formula & case & theory & remark & E_sol vs. La2O3 (hexagonal, consumed), H2O (consumed) and HfO2 (monoclinic, released) [eV per La] \\
\hline
unsupported (010) nanosheet comprising 6 cationic layers of orthorhombic Pca21-HfO2 & polar axis c, 2×1 cell, bare, doped with 1 La for Hf and 1 interstitial H per 53 Å² cell, dopants in the middle layers & PBEsol on r2SCAN+rVV10 geometries & not checked against measurements & -0.382 \\
free-standing Hf0.5Zr0.5O2 slab (parent phase: monoclinic P21/c, orientation: (001), cation layers: 6) & Hf and Zr in alternate planes, 2×1 cell, bare, doped with 1 La for Hf and 1 interstitial H per 53 Å² cell, dopants in the middle layers & r2SCAN on r2SCAN+rVV10 geometries & not checked against measurements & 0.421 \\